First-principles data

| Formula | Symmetry | Case | Method | Remark | Result |
|---|---|---|---|---|---|
| CsMnBiCl6 | P312, trigonal | neutral V_Cl, cell size N_atoms = 27 | PBEsol+DMFT | - | maximum dynamically screened moment of a d shell in the paramagnetic state 4.873 μB; largest unscreened (instantaneous) d-shell local moment 4.886 μB |
| NaSmTe2 | R-3m, rhombohedral | - | HISS | - | largest on-site spin moment 5.074 μB |
| HfTi2Si2 | P4/mbm, tetragonal | neutral Hf_Ti, cell size N_atoms = 30 | HISS | - | density of states within about 0.4 eV of the Fermi energy 0.493 states/eV per atom |
| wurtzite InSb | P63mc | Cl substituting for Sb, 1 in 24 | GGA-PBEsol | - | theoretical energy of the lowest unoccupied state relative to the highest occupied state 0.000 eV |
| CaSc4Ga5 | P4/mmm, tetragonal | - | PET-OMat-S (machine-learned potential) | - | average volume per atom 20.0 A^3/atom |
| ordered InAs0.8Sb0.2 | Cm, monoclinic | neutral V_As (site 1 of 2), cell size N_atoms = 30 | OFR2 | - | theoretical energy of the lowest unoccupied state relative to the highest occupied state 0.000 eV |
| TiNbWO8 | Amm2, orthorhombic | Zr_Nb, site fraction 1/4 | r²SCAN | - | spin polarization near EF -59.84 % |
| ordered Ba0.5Ca0.5O (010) | Pnma, orthorhombic | t_film = 5.5 Å | MACE-MPA-0 (machine-learned potential) | - | specific surface energy 0.79 J m⁻² |
| ordered WSe0.5Te1.5 | Pm, monoclinic | two-dimensional (2D) nanosheet, thickness 1 layer | DFT-LDA | doubtful: it includes the strain energy of another functional's geometry | formation energy -0.18 eV/atom |
| Ruddlesden–Popper Sr3Ti2O7 | I4/mmm, tetragonal | Na_Sr (12-fold site), site fraction 1/6 | LDA+U | - | total spin magnetic moment of the cell 0.965 μB; largest on-site spin moment 0.160 μB |
| NbRu2RhAl2 | P4mm | (110) surface, 8.6 Å film | r²SCAN | - | average nearest-neighbour interatomic distance 2.562 Å; separation of the film's two opposite outermost atomic planes 6.814 Å; min. internuclear distance 2.487 Å |
| Zr4TeSSe6 | Pm, monoclinic | - | r²SCAN+D3(BJ) | - | average volume per atom 26.4 A^3/atom |